First-principles data

| Formula | Space group | System | Theory | Remark | Result |
|---|---|---|---|---|---|
| AlAg₂Sc | #225 | (100)-oriented surface, outermost layer 2 Ag, subsurface ScAl and, on the other side, outermost layer ScAl, subsurface 2 Ag | r²SCAN | - | mean surface energy 1.44 J/m²; mean tensile surface stress averaged over directions 2.3 N/m |
| half-Heusler PtYSb | - | one antimony and one yttrium atom with their lattice sites swapped, charge: 0 | r²SCAN | - | energy to exchange two nearby atoms 5.54 eV |
| baddeleyite-type HfO₂ | - | complex of Sn substituting for Hf and C substituting for O | HSE06 | the host may rearrange around C_O–Sn_Hf(+6); C_O–Sn_Hf(+6) may not be converged | transition level above valence band (+6/+4) 1.49 eV; transition level below conduction band (+6/+4) 4.20 eV |
| Ba3Si4P6 | P21/m | self-trapped electron | r²SCAN | no self-trapped carrier was found | trapping energy 0.00 eV |
| CdHg₂S₃ | #36 | (110)-oriented surface, outermost layer HgCdS₂, subsurface HgCdS₂, from the bulk band edges | HSE06 | - | electron affinity 5.07 eV |
| Bi₂Se₃ | #12 | F substituting for Se, site 4i at 0.43 0 0.14 | DD-RSH-CAM | - | transition level above valence band (+1/0) 0.80 eV; transition level below conduction band (+1/0) 0.00 eV |
| P₂S₇ | #14 | (100)-oriented surface, outermost layer S, subsurface S, P, S, S and S, from the bulk band edges | r2SCAN+rVV10 | - | ionization potential 6.53 eV |
| α-Al₂O₃ | - | complex of Ge substituting for Al and C substituting for Al | PBE0 | C_Al–Ge_Al(-2) has rearranged away from the named sites; the host may rearrange around C_Al–Ge_Al(-2) | binding energy (positive if they attract) (C_Al(-1) + Ge_Al(-1) → C_Al–Ge_Al(-2)) 1.71 eV |